{"formula": "tetragonal Pd2LaSb2", "sg": "#129", "xc": "DFT (r2SCAN)", "D(E) averaged from about 0.2 eV below to about 0.2 eV above EF [states/eV per atom]": 0.370}
{"formula": "B2 AlSc", "sg": "#221", "case": "(110) surface plane, 7.1 Å thick", "xc": "RPBE", "D(E) averaged from about 0.2 eV below to about 0.2 eV above EF [states/eV per atom]": 1.025}
{"formula": "hexagonal MoN", "sg": "#194", "case": "(10-10) surface plane, 12.3 Å thick", "xc": "r2SCAN+D3(BJ)-ATM", "D(E) averaged from about 0.2 eV below to about 0.2 eV above EF [states/eV per atom]": 0.495}
{"formula": "FeB-type HfSi", "xc": "r2SCAN+rVV10", "D(E) averaged from about 0.2 eV below to about 0.2 eV above EF [states/eV per atom]": 0.208}
{"formula": "orthorhombic WNbTaC3", "sg": "#44", "xc": "WC", "D(E) averaged from about 0.2 eV below to about 0.2 eV above EF [states/eV per atom]": 0.398}
{"formula": "Ru2B3", "sg": "P63/mmc", "case": "(10-10) surface, 5.0 Å film", "xc": "DFT-PBEsol", "D(E) averaged from about 0.2 eV below to about 0.2 eV above EF [states/eV per atom]": 0.462}
{"formula": "Ag2Y3", "case": "slab cut parallel to the (100) plane, about 8 Å thick, with copper in place of the outermost silver", "xc": "DFT (LDA)", "D(E) averaged from about 0.2 eV below to about 0.2 eV above EF [states/eV per atom]": 1.389}
{"formula": "trigonal PtTe2", "sg": "#164", "case": "(10-10) surface plane, 7.0 Å thick", "xc": "AM05", "D(E) averaged from about 0.2 eV below to about 0.2 eV above EF [states/eV per atom]": 0.193}